DFT results

PdAuSn in F-43m, #216 by RPA@r2SCAN => formation energy from the elements -0.11 eV/atom
aluminum diboride (AlB2) in P6/mmm, #191 by GGA-PBEsol => formation energy from the elements -0.07 eV/atom [observed: formation enthalpy = -66.94 kJ/mol (298 K)]
Hf2Mo2C3 in I4/mmm, #139 by RPA@r2SCAN => formation energy from the elements -0.51 eV/atom
CsVOBr2Cl2 in C2, #5 by HSE06 => formation energy from the elements -1.63 eV/atom
Ag2Sc2SSe3 in C2, #5 by r²SCAN => formation energy from the elements -1.19 eV/atom
Pt6GaSb in Fm-3m by r2SCAN+SOC => formation energy from the elements -0.27 eV/atom
strontium thioaluminate (SrAl2S4) in I422, #97 by WC => formation energy from the elements -1.49 eV/atom
Ta2MoCN2 in Pm, #6 by HSE06 (remark: doubtful: it includes the strain energy of another functional's geometry) => formation energy from the elements -0.72 eV/atom
CuAlSiSe4 in I-4 by r²SCAN => formation energy from the elements -0.64 eV/atom
Au2PdCuIn2 in P-4m2, #115 by HSE06 => formation energy from the elements -0.19 eV/atom
CuCoS2 in P2_1/m, #11 by r²SCAN => formation energy from the elements -0.42 eV/atom
ZrPtZn2 in F-43m, #216 by PET-OMAD-S (machine-learned potential) => formation energy from the elements -0.61 eV/atom
WV3N4 in Pmm2, #25 by MACE-MPA-0 (machine-learned potential) => formation energy from the elements -0.81 eV/atom
LaRu2Si2B in P4/mmm, #123 by BEEF-vdW => formation energy from the elements -0.64 eV/atom
In2AlGaTe4 in I-42m, #121 by LDA (remark: doubtful: it includes the strain energy of another functional's geometry) => formation energy from the elements -0.27 eV/atom
YGaO3 in Pcca, #54 by GGA-PBEsol => formation energy from the elements -2.75 eV/atom
Rh4CuAl5 in P-6m2, #187 by GGA-PBEsol => formation energy from the elements -0.65 eV/atom
NiAs-type niobium monosulfide by LDA => formation energy from the elements -1.24 eV/atom
In3Ga5P2As6 in R3m, #160 by GGA-PBEsol => formation energy from the elements -0.24 eV/atom
dolomite-type SrMgC2O6 by LDA => formation energy from the elements -2.50 eV/atom
PbSi9 in Imm2 by PET-OMAD-S (machine-learned potential) => formation energy from the elements 0.12 eV/atom
ScZr2Ga6 in P6/mmm by HSE06 (remark: doubtful: it includes the strain energy of another functional's geometry) => formation energy from the elements -0.57 eV/atom
LaCuZnGe2 in I-4m2, #119 by rSCAN (remark: doubtful: it includes the strain energy of another functional's geometry) => formation energy from the elements -0.55 eV/atom
RbCs3KF5 in Cm, #8 by HSE06 => formation energy from the elements -2.71 eV/atom
SnCd2Zn3Te6 in P3m1, #156 by HSE06 => formation energy from the elements -0.48 eV/atom
W2PtRu in Amm2 by r2SCAN+SOC => formation energy from the elements 0.00 eV/atom
Sr2ZnCdO2S2 in Cm, #8 by BEEF-vdW => formation energy from the elements -1.83 eV/atom
Ge5Sn3 in P-4m2 by GGA-PBEsol => formation energy from the elements 0.06 eV/atom
LaCuSe2 in C2/m, #12 by MS1 (remark: doubtful: it includes the strain energy of another functional's geometry) => formation energy from the elements -1.33 eV/atom
scandium(III) selenide (Sc2Se3) in Pnma, #62 by AM05 => formation energy from the elements -1.59 eV/atom
Sn5GeAs6 in Cm by optB86b-vdW (remark: doubtful: it includes the strain energy of another functional's geometry) => formation energy from the elements -0.04 eV/atom
Zr2Cu2GeSiP2 in P-4m2, #115 by r²SCAN => formation energy from the elements -0.77 eV/atom